First-principles data

## U2Ru2Sn (P4/mbm)
PBEsol+SOC results
remark: doubtful: it includes the strain energy of another functional's geometry
ΔE_f: -0.31 eV per atom

## B4Si4Ge4AsP3 (P-4)
GGA-PBEsol results
ΔE_f: -0.06 eV per atom

## La4Ag6CuNi (Fmm2)
LAK results
remark: doubtful: it includes the strain energy of another functional's geometry
ΔE_f: -0.17 eV per atom

## Ag3Br2Cl2 (P-1)
LDA results
remark: doubtful: it includes the strain energy of another functional's geometry
ΔE_f: -0.51 eV per atom

## Mo2SSe2Te (Cm)
r2SCAN+D3(BJ) results
ΔE_f: -0.70 eV per atom

## Pb6S2TeSe3 (Cm)
MACE-MPA-0 (machine-learned potential) results
ΔE_f: -0.53 eV per atom

## Ti2TaCu6 (P6/mmm)
r²SCAN results
ΔE_f: -0.07 eV per atom

## Au7In6Sb2 (P-3m1)
r2SCAN+SOC results
remark: doubtful: it includes the strain energy of another functional's geometry
ΔE_f: -0.15 eV per atom

## NiAgCu2Al6 (P3m1)
LDA results
remark: doubtful: it includes the strain energy of another functional's geometry
ΔE_f: -0.25 eV per atom

## Sc5C (R-3m)
r²SCAN results
ΔE_f: -0.28 eV per atom

## Y4SnSiS2 (I-4m2)
GGA-PBEsol results
ΔE_f: -1.44 eV per atom

## YRhBi2 (C2/m)
GGA-PBEsol results
ΔE_f: -0.58 eV per atom